cubic LaB6 (lanthanum boride) (Pm-3m, No. 221), neutral carbon in an interstitial position, 28-atom cell
functional: PBEsol
maximum host-atom displacement: 0.622 angstrom

BaAu5 (P6/mmm), neutral C interstitial, 36-atom cell
functional: r2SCAN
maximum host-atom displacement: 0.360 angstrom

Ge2SiC3 (Cm), neutral H interstitial, 36-atom cell
functional: r2SCAN
maximum host-atom displacement: 0.098 angstrom

cubic HfSn3C4 (hafnium tin carbide) (P-43m, No. 215), neutral oxygen in an interstitial position, 32-atom cell
functional: PBE
maximum host-atom displacement: 0.482 angstrom

cubic C1 N3 Zr4 (Pm-3m, No. 221), neutral interstitial carbon, 32-atom cell
functional: PBEsol
maximum host-atom displacement: 1.391 angstrom

tetragonal LiCaSb (lithium calcium antimonide) (P4/nmm, No. 129), neutral interstitial calcium, under +1% of biaxial strain in the (001) plane (on the ordered crystal's own axes), 24-atom cell
functional: PBEsol
maximum host-atom displacement: 3.230 angstrom

orthorhombic CdZnSnO4 (cadmium zinc tin oxide) (Pmma, No. 51), neutral interstitial tin, 28-atom cell
functional: PBE
maximum host-atom displacement: 1.399 angstrom

monoclinic Mo2 Se7 Te1 W2 (Cm, No. 8), neutral fluorine in an interstitial position, 24-atom cell
functional: r2SCAN+rVV10
maximum host-atom displacement: 0.273 angstrom

ZnSiN2 (R3m), neutral Li interstitial, 28-atom cell
functional: PBE
maximum host-atom displacement: 2.015 angstrom

tetragonal Si (I41/amd, No. 141), neutral oxygen in an interstitial position, under +1% of biaxial strain in the (001) plane, 32-atom cell
functional: PBE
maximum host-atom displacement: 0.413 angstrom

monoclinic Ge1 Si5 W3 (Cm, No. 8), neutral carbon in an interstitial position, 27-atom cell
functional: PBE
maximum host-atom displacement: 0.227 angstrom

rock-salt PbSe (Fm-3m), neutral Se interstitial, 32-atom cell
functional: r2SCAN
maximum host-atom displacement: 0.577 angstrom